NaSnN (space group P63mc) | optB86b-vdW | formation energy -0.18 eV/atom
Ti2SnB2 (space group P-6m2) | DFT-PBE | density 6.06 g/cm³ | energy above competing phases -5 meV/atom | cohesive energy 6.03 eV/atom | states at Fermi level 0.31 per eV per atom
RbTcF5 (space group P4/mmm) | r²SCAN+rVV10 | density 3.64 g/cm³ | energy above competing phases 57 meV/atom | cohesive energy 4.39 eV/atom
LaBiCu2S4 (space group Pc) | DFT-PBE | formation energy -0.85 eV/atom
Gd3Au3Bi4 (space group I-43d) | r²SCAN+rVV10 | calculated least direct gap 0.54 eV
RbPdCrF6 (space group Amm2) | r²SCAN+U | volume 16.0 Å³/atom
Nb5Ir13Pd2 (space group P4/mmm) | DFT-r2SCAN | formation energy -0.62 eV/atom
HfCuSi (space group Pnma) | DFT-r2SCAN | density 9.98 g/cm³ | energy above competing phases -44 meV/atom | cohesive energy 5.61 eV/atom | states at Fermi level 0.39 per eV per atom
Li3Mn5N8 (space group R-3m) | DFT-r2SCAN | density 4.96 g/cm³ | energy above competing phases 43 meV/atom | cohesive energy 4.23 eV/atom | states at Fermi level 0.36 per eV per atom
Ba2NdBiO6 (space group P2_1/c) | DFT-r2SCAN | energy to give off O2 3.56 eV per molecule | mass that the first step gives off as O2 2.2 %
TlFeS2 (space group C2/m) | DFT-HSE06 | calculated least direct gap 2.39 eV
Li2(N3)Cl (space group C222) | DFT-PBE | formation energy -0.68 eV/atom